a-InGaZnO$_4$ model prepared by cooling at 270 K/ps, O atom (bonded to 2 Ga; 3.09 Å from the defect) at an O vacancy (charge +2; the missing O was bonded to 2 In and 1 Zn; nearest metals Zn at 2.0 Å, In at 2.0 Å, In at 2.6 Å, Ga at 3.1 Å and Ga at 3.2 Å) by HSE06 on r2SCAN geometries (remark: such values missed their lab check; a learned potential made the glass) => C_Q(¹⁷O) 5.12 MHz